Computed values

Q: What does r2SCAN+D3(BJ) give for I_S (site 1 of 2) in 4Hb-TaS2 (space group P6_3/mmc) (1 of 24 replaced)?
A: The density of states N(E) averaged over approximately EF ± 0.4 eV is 0.529 states/eV per atom.

Task: estimate the BLYP result for Ti_Zn[0] in Zn2TiMg (space group P4/mmm) (32-atom simulation cell).
Answer: density of states N(E) averaged over approximately EF ± 0.4 eV 0.702 states/eV per atom

Q: What does BEEF-vdW give for InHfMg2 (space group P4/mmm)?
A: The density of states N(E) averaged over approximately EF ± 0.4 eV is 0.464 states/eV per atom.

Task: estimate the BEEF-vdW result for Y3Ag3Al8 (space group C2/m).
Answer: density of states N(E) averaged over approximately EF ± 0.4 eV 0.357 states/eV per atom

Q: What does mBEEF give for a neutral Nb vacancy (site 3 of 3) in Nb5Ru3 (space group P4/mmm) (32-atom cell)?
A: The density of states N(E) averaged over approximately EF ± 0.4 eV is 0.980 states/eV per atom.

Task: estimate the AM05 result for Al_Zr[0] (15-fold site) in AlZr3S (space group Cmcm) (30-atom simulation cell).
Answer: density of states N(E) averaged over approximately EF ± 0.4 eV 0.662 states/eV per atom

Q: What does DFT-HSE06 give for Mo11VTa12C4N12 (space group I4mm)?
A: The density of states N(E) averaged over approximately EF ± 0.4 eV is 0.336 states/eV per atom.

Q: What does optB88-vdW give for He_i[0] in SnPd2Se3 (space group P-3) (36-atom simulation cell)?
A: The density of states N(E) averaged over approximately EF ± 0.4 eV is 0.489 states/eV per atom.

Task: estimate the DFT-HSE06 result for Cl_O in cubic perovskite NbBaO3 (space group Pm-3m) (1 of 24 replaced) (remark: doubtful).
Answer: density of states N(E) averaged over approximately EF ± 0.4 eV 0.232 states/eV per atom

Task: estimate the GAM result for V_Au[0] in Al6Au2Pd (space group C2/m) (45-atom simulation cell).
Answer: density of states N(E) averaged over approximately EF ± 0.4 eV 0.325 states/eV per atom

Task: estimate the DFT-r2SCAN result for Zn6CuPtBa2 (space group R-3m).
Answer: density of states N(E) averaged over approximately EF ± 0.4 eV 0.482 states/eV per atom

Q: What does HSE03 give for Mg_Cu in HgCu2GeS2Te2 (space group Fmm2) (1 of 8 replaced)?
A: The density of states N(E) averaged over approximately EF ± 0.4 eV is 0.127 states/eV per atom.

Q: What does GAM give for In_Al (site 1 of 2) in Al4CuNiCo2 (space group Amm2) (1 of 16 replaced)?
A: The density of states N(E) averaged over approximately EF ± 0.4 eV is 0.564 states/eV per atom.

Task: estimate the vdW-DF2 result for Cu2NiBa (space group R-3m).
Answer: density of states N(E) averaged over approximately EF ± 0.4 eV 0.633 states/eV per atom

Task: estimate the WC result for Mo_Nb[0] in MoNbO4 (space group I-4m2) (30-atom simulation cell).
Answer: density of states N(E) averaged over approximately EF ± 0.4 eV 0.301 states/eV per atom

Task: estimate the DFT (LDA) result for Nb3GaC2 (space group P63/mmc).
Answer: density of states N(E) averaged over approximately EF ± 0.4 eV 0.318 states/eV per atom

Q: What does MS1 give for a neutral Au interstitial in Au3Ag7In2 (space group P3m1) (48-atom cell)?
A: The density of states N(E) averaged over approximately EF ± 0.4 eV is 0.298 states/eV per atom.

Task: estimate the HSEsol result for CdLa3O4 (space group Pm-3m).
Answer: density of states N(E) averaged over approximately EF ± 0.4 eV 0.285 states/eV per atom

Q: What does DFT-r2SCAN give for O_P (site 2 of 6) in Mo3WP6As2 (space group Cm) (1 of 18 replaced)?
A: The density of states N(E) averaged over approximately EF ± 0.4 eV is 0.232 states/eV per atom.

Q: What does r2SCAN+SOC give for Ba_Sr (4-fold site) in CaSr9Si6 (space group C2/m) (1 of 18 replaced)?
A: The density of states N(E) averaged over approximately EF ± 0.4 eV is 0.422 states/eV per atom.

Q: What does DFT-r2SCAN give for SnNi6Cr (space group P4/mmm)?
A: The density of states N(E) averaged over approximately EF ± 0.4 eV is 1.031 states/eV per atom, the degree of spin polarisation around EF is 38.92 % and the maximum spin magnetic moment on a single atom is 2.469 Bohr magnetons.

Task: estimate the DFT-PBEsol result for DyCoIn5 (space group P4/mmm).
Answer: density of states N(E) averaged over approximately EF ± 0.4 eV 0.988 states/eV per atom, degree of spin polarisation around EF -59.30 % and maximum spin magnetic moment on a single atom 4.646 Bohr magnetons

Q: What does DFT-HSE06 give for WCs2ClBr5 (space group I4mm) (remark: doubtful: it relaxed to a cell whose proportions differ from the given one's by over 8%)?
A: The density of states N(E) averaged over approximately EF ± 0.4 eV is 0.178 states/eV per atom.

Task: estimate the optB88-vdW result for Sc4GeTeSe2 (space group P2/m).
Answer: density of states N(E) averaged over approximately EF ± 0.4 eV 0.461 states/eV per atom